1. orthorhombic RhLaS₃ (space group Pnma): G0W0 from r2SCAN (with r2SCAN's spin-orbit coupling added) calculated G0W0+SOC direct band gap 1.46 eV, calculated minimum direct gap minus fundamental gap from G0W0 with spin-orbit coupling 0.07 eV